Computed values

| Crystal | System | Functional | Remark | Result |
|---|---|---|---|---|
| the reaction cyclo[C(C(CH)(CH3))CHCHC(CH3)(O)CHCH]* + O* → cyclo[C(C(CH)(CH3))CCHC(CH3)(O)CHCH]* + OH* on Ru(10-11) | - | rev-vdW-DF2 | not checked against measurements | reaction energy (each species adsorbed separately) 0.09 eV |
| bare (111) face of copper | reaction pyrrole → NC4H4* + H* (by N-H scission), surface cell area 0.88 nm² | rev-vdW-DF2//r2SCAN+rVV10 | not checked against measurements | reaction energy (from the separated reactants to the adsorbed products, with the surface annealed) -0.31 eV |
| Al(111) + 0.9 I nm⁻² (terrace) | etch step *AlI2 + *I → AlI3(g) (the Al is an adatom, and takes I from the terrace), 1.10 nm² supercell | r2SCAN+rVV10 | not checked against measurements | reaction energy (to the separated products) 1.48 eV; reaction energy (to the adsorbed products, before desorption) -0.24 eV; desorption energy of the gaseous product 1.72 eV |
| scission of surface-bound CH3C(CH2)O into surface-bound CH3CO and CH2 on Mo(110) | - | optB88-vdW//rev-vdW-DF2 | not checked against measurements | reaction energy (each species adsorbed separately) -0.15 eV |
| amorphous SiO2 with 4.1 OH per nm² | reaction O-[C3H9Si]* + Hf(NEtMe)4 → O-Hf(NEtMe)3* + [C3H9Si]NEtMe (Hf(NEtMe)4 = tetrakis(ethylmethylamido)hafnium) at a full inhibitor layer of (dimethylamino)trimethylsilane (bound by SiMe3(NMe2) + H* → SiC3H9* + C2H7N; 2.8 per nm²), less one molecule per cell,, 1.45 nm² cell | optB88-vdW//r2SCAN+rVV10 | not checked against measurements; one patch of a glass that a learned potential made; other bonds change too; the slab has a lower form | reaction energy (from the separated reactants to the separated products) -2.09 eV |
| CF(ads) → C(ads) + F(ads) on Rh(111) | - | rev-vdW-DF2 | not checked against measurements | reaction energy (each species adsorbed separately) 0.44 eV |
| dissociation of adsorbed CH3CNHCH2 into adsorbed CH3CNHCH and H on Ir(111) | - | optB88-vdW//rev-vdW-DF2 | not checked against measurements | reaction energy (each species adsorbed separately) -0.14 eV |
| amorphous HfO2 with 6.7 OH per nm² | reaction O-H* + Hf(MeCp)2Me2 → O-Hf(MeCp)Me2* + MeCpH (Hf(MeCp)2Me2 = dimethylbis(methylcyclopentadienyl)hafnium) at a full inhibitor layer of acetic acid (bound by AcOH + OH* → C2H3O2* + H2O; 6.7 per nm²), less one molecule per cell,, 1.19 nm² cell | ωB97M-V//r2SCAN+rVV10 | not checked against measurements; a surface atom is drawn up, over an unknown barrier; one patch of a glass that a learned potential made | reaction energy (from the separated reactants to the adsorbed products) -0.03 eV; reaction energy (from the separated reactants to the separated products) 0.24 eV |
| bare W(110) | reaction HfCp(NMe2)3 → C11H22HfN3* + H* (by C-H scission; HfCp(NMe2)3 = (cyclopentadienyl)tris(dimethylamido)hafnium) at a full inhibitor layer of pyridine (bound by pyridine → C5H4N* + ½ H2; 4.7 per nm²), 1.48 nm² cell | optB88-vdW//r2SCAN+rVV10 | not checked against measurements; a product has no bond to the surface, and might desorb | reaction energy (from the separated reactants to the adsorbed products) 0.79 eV |
| β-Si3N4(0001) with 6.0 NH2 and 6.0 NH per nm² | etch step (*N)2(*NH)SiCl + H2O(g) → (*N)2SiCl(OH)···*NH2 (H2O adding across the Si-N back bond (to *NH)), 1.50 nm² cell | HSE06-D3(BJ)//r2SCAN+rVV10 with a CCSD(T) cluster correction | not checked against measurements; other bonds change too; the product isn't quite the equation's | reaction energy (from the separated reactants to the product) -0.94 eV |
| reaction Ti(NH2)CpCl2* → TiCp(NH)Cl2* + H* on N/Ti-terminated TiN(100) | - | RPBE//rev-vdW-DF2 | this method puts whole depositions too far uphill | reaction energy (each species adsorbed separately) 0.25 eV |